Calculated properties

formula  case  theory  remark  high-frequency dielectric constant along a  bb component of the electronic dielectric tensor  high-frequency dielectric constant along c
BaTiO₃-based perovskite alloy with 4 Na on the Ba sublattice and 4 Nb on the Ti sublattice per 8 formula units  single quasirandom supercell relaxed to zero stress, Cc, pseudocubic axes ordered a ≤ b ≤ c  PBEsol on r²SCAN+rVV10 geometries  this method missed its lab check  5.83  5.60  5.60
anatase TiO₂ supercell of 16 formula units with 1 Ti replaced by Pb and 2 H added interstitially  space group C2, fully optimized lattice, most stable atomic arrangement found, axes referred to ideal anatase with a ≤ b  PBEsol on r²SCAN+rVV10 geometries  this method missed its lab check  6.50  6.50  6.09
perovskite BaZrO3 with 1 Y for Zr and 1 F for O in 8 formula units  lowest arrangement found, stress-free, space group Cm, pseudocubic axes a ≤ b ≤ c  LDA  the same calculation in PBEsol on the r2SCAN+rVV10 structure missed its lab check  4.69  4.80  4.80
rutile TiO2 with 1 Sc for Ti and 1 Cl for O in 16 formula units  lowest arrangement found, stress-free, space group Cm, the ideal rutile cell's axes a ≤ b  LDA  the same calculation in PBEsol on the r2SCAN+rVV10 structure missed its lab check; the rutile cell can't hold a distortion that may lower it  6.84  6.84  8.17
Cd-substituted perovskite SrZrO₃ (1 Cd on Sr sites per 8 formula units)  stress-free, space group Pm, pseudocubic axes a ≤ b ≤ c  PBEsol  the same calculation in PBEsol on the r2SCAN+rVV10 structure missed its lab check  4.74  4.84  4.75
perovskite BaTiO₃/BaSnO₃ (110) superlattice  3 and 1 cation planes in turn, stress-free, space group Pmm2, pseudocubic axes a ≤ b  PBEsol  the same calculation in PBEsol on the r2SCAN+rVV10 structure missed its lab check  5.75  5.75  5.28
anatase TiO₂ supercell of 16 formula units with 1 Ti replaced by Nd and 1 H added interstitially  minimum-energy configuration among those sampled, fully optimized, Pm symmetry, axes as in undistorted anatase, ordered a ≤ b  PBEsol  the same calculation in PBEsol on the r2SCAN+rVV10 structure missed its lab check  6.43  6.30  5.85
rutile cell of 16 TiO₂ formula units with substitution of 1 Zn for Ti and 2 F for O  most favorable arrangement found, cell and ions relaxed, space group C2/m, axes referred to ideal rutile, a ≤ b  LDA  the same calculation in PBEsol on the r2SCAN+rVV10 structure missed its lab check  6.82  6.82  8.18
a (001) superlattice of anatase TiO2 and SnO2  5 and 1 cation planes in turn, stress-free, space group I-4m2, the ideal anatase cell's axes a ≤ b  PBEsol on r²SCAN+rVV10 geometries  this method missed its lab check  6.36  6.36  5.82
coherent periodic TiO₂/GeO₂ multilayer in the anatase structure with (001)-oriented layers  2/1 cation-layer repeat, stress σ = 0, SG C2/c, ideal anatase axes, a ≤ b  PBEsol  the same calculation in PBEsol on the r2SCAN+rVV10 structure missed its lab check  5.79  5.79  5.64
TiO₂ in the rutile structure with 4 V in place of Ti and 1 vacant Ti site for every 12 formula units  lowest-energy config. found, stress = 0, SG P1, ideal rutile axes, a ≤ b  PBEsol on r²SCAN+rVV10 geometries  this method missed its lab check  7.20  7.14  8.21
rock-salt BaO with 1 Ca for Ba in 16 formula units  stress-free, space group R3m, pseudocubic axes a ≤ b ≤ c  LDA  the same calculation in PBEsol on the r2SCAN+rVV10 structure missed its lab check  4.29  4.29  4.29
perovskite CaTiO₃ with 1 La_Ca and 1 Li_Ca substitutions in 8 formula units  configuration: lowest-energy found, stress: none, space group: Pm, axes: pseudocubic (a ≤ b ≤ c)  PBEsol on r²SCAN+rVV10 geometries  this method missed its lab check  6.19  6.17  5.94
TiO₂ in the anatase structure with 1 Ti vacancy accompanying 4 Ti-site Sb per 16 formula units  space group P1, fully optimized lattice, most stable atomic arrangement found, axes referred to ideal anatase with a ≤ b  PBEsol on r²SCAN+rVV10 geometries  this method missed its lab check  5.64  5.59  5.42
Sr₄Ti₃O₁₀ (Ruddlesden-Popper)  (001) film clamped to the lattice of LaNiO3, space group Cmce, the ideal Ruddlesden-Popper cell's axes a ≤ b  PBEsol on r²SCAN+rVV10 geometries  this method missed its lab check; the Ruddlesden-Popper cell can't hold tilts that may lower it  5.81  5.81  5.44
perovskite BaTiO3 with 2 La for Ba and 2 Sc for Ti in 8 formula units  one quasi-random cell, stress-free, space group Cm, pseudocubic axes a ≤ b ≤ c  PBEsol  the same calculation in PBEsol on the r2SCAN+rVV10 structure missed its lab check  5.71  5.71  5.71